First-principles data

Compound, Space group, Theory, Remark, Result
SrCa8Bi6, R-3, r2SCAN+rVV10 shifted to the HSE06 gap, -, calculated onset above band gap 0.35 eV; onset of direct absorption at 10 per μm 2.08 eV; direct absorption at 589 nm 12 per μm; efficiency of an ideal solar cell 0.5 μm thick by direct absorption 24.6 %
SrIrF6, R-3, r2SCAN shifted to the HSE06 gap, -, calculated onset above band gap 0.09 eV; onset of direct absorption at 10 per μm 5.72 eV; direct absorption at 589 nm 0.00 per μm; efficiency of an ideal solar cell 0.5 μm thick by direct absorption 4.4 %
ScFrPo2, "P63/mmc, hexagonal", r2SCAN shifted to the HSE06 gap + spin-orbit coupling, -, calculated onset above band gap 0.34 eV; onset of direct absorption at 10 per μm 1.36 eV; direct absorption at 589 nm 24 per μm; efficiency of an ideal solar cell 0.5 μm thick by direct absorption 13.8 %
Bi2CaS4, "R-3m, rhombohedral", r2SCAN shifted to the HSE06 gap + spin-orbit coupling, -, calculated onset above band gap 0.09 eV; onset of direct absorption at 10 per μm 2.03 eV; direct absorption at 589 nm 13 per μm; efficiency of an ideal solar cell 0.5 μm thick by direct absorption 29.9 %
RbCsAsP2, "Fmmm, orthorhombic", r2SCAN+rVV10 shifted to the HSE06 gap, -, calculated onset above band gap 0.37 eV; onset of direct absorption at 10 per μm 1.73 eV; direct absorption at 589 nm 30 per μm; efficiency of an ideal solar cell 0.5 μm thick by direct absorption 22.5 %
AgPb(CO3)2, C2/c, r2SCAN shifted to the HSE06 gap, -, calculated onset above band gap 0.15 eV; onset of direct absorption at 10 per μm 1.49 eV; direct absorption at 589 nm 29 per μm; efficiency of an ideal solar cell 0.5 μm thick by direct absorption 28.2 %
Bi4Te3Se3, Cm, r2SCAN+rVV10 shifted to the HSE06 gap, -, calculated onset above band gap 0.44 eV; onset of direct absorption at 10 per μm 1.62 eV; direct absorption at 589 nm 41 per μm; efficiency of an ideal solar cell 0.5 μm thick by direct absorption 16.4 %
ZnLaSbO, "R-3m, rhombohedral", r2SCAN shifted to the HSE06 gap, -, calculated onset above band gap 0.59 eV; onset of direct absorption at 10 per μm 2.26 eV; direct absorption at 589 nm 2.9 per μm; efficiency of an ideal solar cell 0.5 μm thick by direct absorption 17.2 %
Ca2TeSe, P4/mmm, r2SCAN+rVV10 shifted to the HSE06 gap, -, calculated onset above band gap 0.80 eV; onset of direct absorption at 10 per μm 3.67 eV; direct absorption at 589 nm 0.00 per μm; efficiency of an ideal solar cell 0.5 μm thick by direct absorption 5.0 %
Au2FrAs, "Cmcm, orthorhombic", r2SCAN+rVV10 shifted to the HSE06 gap, -, calculated onset above band gap 0.12 eV; onset of direct absorption at 10 per μm 1.98 eV; efficiency of an ideal solar cell 0.5 μm thick by direct absorption 27.4 %
Na3Sr2EuBiSb2, Amm2, r2SCAN+rVV10 shifted to the HSE06 gap, -, calculated onset above band gap 0.02 eV; onset of direct absorption at 10 per μm 2.70 eV; direct absorption at 589 nm 5.3 per μm; efficiency of an ideal solar cell 0.5 μm thick by direct absorption 30.6 %
WCs2BrF6, "C2/m, monoclinic", r2SCAN+U shifted to the HSE06 gap, -, calculated onset above band gap 0.16 eV; onset of direct absorption at 10 per μm 6.44 eV; direct absorption at 589 nm 0.00 per μm; efficiency of an ideal solar cell 0.5 μm thick by direct absorption 11.1 %
VCaSiO5, "C2/c, monoclinic", r2SCAN+U shifted to the HSE06 gap, -, calculated onset above band gap 0.27 eV; onset of direct absorption at 10 per μm 4.12 eV; direct absorption at 589 nm 0.00 per μm; efficiency of an ideal solar cell 0.5 μm thick by direct absorption 7.8 %
BiOS, I4/mmm, r2SCAN+rVV10 shifted to the HSE06 gap, -, calculated onset above band gap 0.89 eV; onset of direct absorption at 10 per μm 2.19 eV; direct absorption at 589 nm 8.0 per μm; efficiency of an ideal solar cell 0.5 μm thick by direct absorption 10.8 %
PaSeBr2, "P21/m, monoclinic", r2SCAN+rVV10 shifted to the HSE06 gap, -, calculated onset above band gap 0.06 eV; onset of direct absorption at 10 per μm 4.61 eV; direct absorption at 589 nm 0.00 per μm; efficiency of an ideal solar cell 0.5 μm thick by direct absorption 9.2 %
RuIn3K3O8, "R-3m, rhombohedral", r2SCAN shifted to the HSE06 gap, -, calculated onset above band gap 0.00 eV; onset of direct absorption at 10 per μm 1.91 eV; direct absorption at 589 nm 2.3 per μm; efficiency of an ideal solar cell 0.5 μm thick by direct absorption 10.6 %
ThGdKTe6, "Amm2, orthorhombic", r2SCAN+rVV10 shifted to the HSE06 gap, -, calculated onset above band gap 0.71 eV; onset of direct absorption at 10 per μm 1.52 eV; efficiency of an ideal solar cell 0.5 μm thick by direct absorption 5.8 %
AgHoBaSe3, "Cmcm, orthorhombic", r2SCAN+rVV10 shifted to the HSE06 gap, 4f levels left out, calculated onset above band gap 0.43 eV; onset of direct absorption at 10 per μm 3.60 eV; direct absorption at 589 nm 0.00 per μm; efficiency of an ideal solar cell 0.5 μm thick by direct absorption 9.6 %
NaSr2BiO, P4/mmm, r2SCAN shifted to the HSE06 gap + spin-orbit coupling, -, calculated onset above band gap 0.13 eV; onset of direct absorption at 10 per μm 1.99 eV; direct absorption at 589 nm 13 per μm; efficiency of an ideal solar cell 0.5 μm thick by direct absorption 11.5 %
PbNa4S4, "P-421c, tetragonal", r2SCAN shifted to the HSE06 gap, -, calculated onset above band gap 0.07 eV; onset of direct absorption at 10 per μm 2.82 eV; direct absorption at 589 nm 0.00 per μm; efficiency of an ideal solar cell 0.5 μm thick by direct absorption 13.0 %
PuCuBaTe3, "Cmcm, orthorhombic", r2SCAN+rVV10 shifted to the HSE06 gap, -, calculated onset above band gap 0.18 eV; onset of direct absorption at 10 per μm 1.52 eV; direct absorption at 589 nm 9.3 per μm; efficiency of an ideal solar cell 0.5 μm thick by direct absorption 27.4 %
ytterbium(II) borohydride, "Fddd, orthorhombic", r2SCAN shifted to the HSE06 gap + spin-orbit coupling, -, calculated onset above band gap 0.00 eV; onset of direct absorption at 10 per μm 2.99 eV; direct absorption at 589 nm 0.00 per μm; efficiency of an ideal solar cell 0.5 μm thick by direct absorption 16.3 %
SnAl2Te, "I-42d, tetragonal", r2SCAN+rVV10 shifted to the HSE06 gap, -, calculated onset above band gap 0.33 eV; onset of direct absorption at 10 per μm 2.31 eV; direct absorption at 589 nm 4.2 per μm; efficiency of an ideal solar cell 0.5 μm thick by direct absorption 19.1 %
BeTl2GeTe4, "I-42m, tetragonal", r2SCAN+rVV10 shifted to the HSE06 gap, -, calculated onset above band gap 0.44 eV; onset of direct absorption at 10 per μm 1.76 eV; direct absorption at 589 nm 21 per μm; efficiency of an ideal solar cell 0.5 μm thick by direct absorption 18.1 %